Ge2VSbTe5 [P3m1] (+1.6% biaxial strain in the (0001) plane, other dimensions held) was studied in DFT-HSE06, where its net magnetization equals 0.2 μB/atom.

Within DFT-PBEsol, V3Se4 [C2/m] (+1% biaxial strain parallel to (001)) is found to have a net magnetization of 0.3 μB/atom.

Within DFT-PBE, FeCo7 [P4/mmm] (strained +2.25% in shear between [110] and [001]) is found to have a net magnetization of 1.7 μB/atom.

Within DFT-PBEsol, BaFe2HfO6 [R3] (-3.6% (0001) biaxial strain, out-of-plane dimension fixed) is found to have a net magnetization of 0.0 μB/atom.

Within AM05, V6GaSi [Pm-3] (+3% biaxial strain parallel to (001)) is found to have a net magnetization of 0.0 μB/atom.

Within DFT-r2SCAN, Co3Zn2O8 [P63mc] is found to have a net magnetization of 0.2 μB/atom.

NaVSe2 [R-3m] was studied in DFT-r2SCAN, where its net magnetization equals 0.5 μB/atom.

Within DFT-PBE, CuCo3 [P-6m2] is found to have a net magnetization of 1.2 μB/atom.

Sr2MoCrO6 [P-1] was studied in PBE+U, where its net magnetization equals 0.2 μB/atom.

Within DFT-PBE, Nb6Ni16Si7 [Fm-3m] is found to have a net magnetization of 0.0 μB/atom.

MnNBr [Cmmm] (at a pressure of 6 GPa) was studied in revPBE, where its net magnetization equals 0.9 μB/atom.

Within DFT (LDA), IrMn [P4/mmm] (+1.2% biaxial strain parallel to (001)) is found to have a net magnetization of 0.0 μB/atom.

Within DFT (LDA), a 2D form of NiC2N2S2 is found to have a net magnetization of 0.2 μB/atom.

Within PBE+U, KNiCrF6 [Imma] is found to have a net magnetization of 0.0 μB/atom.

CuZnCl4 [P-4m2] was studied in DFT-r2SCAN, where its net magnetization equals 0.2 μB/atom.

FeCoB2 [P21/m] was studied in SCAN, where its net magnetization equals 0.3 μB/atom.